[transition-state theory on r2SCAN+rVV10] SiO2(101) surface (α-cristobalite) bearing 4.9 OH/nm² as single silanols, reaction O-Fe(C5H5)* + NH3 → O-Fe(NH2)* + CpH (co-reactant's ligand exchange; following O-H* + FeCp2 → O-Fe(C5H5)* + CpH; the grafted Fe is bonded to one O and one OH of the surface), 1.63 nm² cell (remark: this method missed its lab check on barriers; a lower path may exist; the products lie above the transition state): log10 of the rate constant of crossing the barrier in s⁻¹ (from the adsorbed state, 400 °C) = 2.1